Calculated properties

Q: What does r2SCAN give for a Sr4Ru3O12(100) slab (space group #31)?
A: The E_surf is 0.8 J m⁻².

Q: What does r2SCAN give for a CsAg3Te3(20-1) slab (space group #12) (remark: perhaps lowered by a distortion)?
A: The E_surf is 0.2 J m⁻².